Simulation summary

compound  space group  case  method  remark  result
ZB GaAs  -  substitutional palladium impurity at the gallium site, N↑ − N↓ equivalent to 3 μB at q = 0 and 2 μB at q = -1  HISS  the spin is unsure; such values missed their lab check  emission width at 0 K (electron capture at charge 0) 0.10 eV; emission width at 0 K (hole capture at charge -1) 0.12 eV
alpha-Al2O3  -  substitutional arsenic impurity at the oxygen site, spin-polarized, total moment 0 μB at charge state +3 and 1 μB at charge state +2, not the lowest-energy structure but a metastable one at charge state +3  r2SCAN meta-GGA  it has rearranged away from the named sites; one charge is never the lowest (negative U); such values missed their lab check  emission width at 0 K (electron capture at charge +3) 0.76 eV
monoclinic HfO2  P2_1/c  oxygen divacancy, O sites: CN = 3 to Hf, d_avg = 2.08 Å, and CN = 3 to Hf, d_avg = 2.08 Å, M = 1 μB (q = +3), 0 μB (q = +2)  r2SCAN meta-GGA  the pair isn't bound at some charges; such values missed their lab check  emission width at 0 K (electron capture at charge +3) 0.45 eV
HfZrO4  Pc  vacancy of O next to interstitial H, on the O site with 1 Hf + 2 Zr neighbours at a mean 2.11 Å, net spin 1 μB at charge -2 and 0 μB at charge -3  DD-r2SCAN  the host also self-traps holes; such values missed their lab check  emission width at 0 K (hole capture at charge -3) 0.46 eV